[r²SCAN] Lu2Sc4TaO12 (space group #1): mean distance from Lu to its 6 nearest neighbours = 2.213 Å
[r²SCAN] Lu2S2O6ClF (space group Pm): mean distance from Lu to its 6 nearest neighbours = 2.272 Å